wurtzite GaN (space group P63mc), Hg on Ga's site, charge 0, spin 1/2, about Cs symmetry, nucleus: Ga with 4 N at 1.93 to 1.94 Å, 1.94 Å from the atom with the most spin, mean of 2 alike
functional: DD-PBE0 on HSE06 geometries
remark: the isotropic part lacks core polarization
isotropic hf interaction constant a of ⁶⁹Ga: -82.1 MHz
anisotropic part (A∥ − a_iso)/2 of the ⁶⁹Ga hyperfine interaction: 1.17 MHz